With r2SCAN meta-GGA, we obtain for a free-standing 2D crystal of SnHfSSe3 an electron affinity of 6.13 eV.
With r2SCAN+SOC, we obtain for tetragonal Al3Co4Ta (I4/mmm) a magnetic moment per atom of 0.28 μB/atom.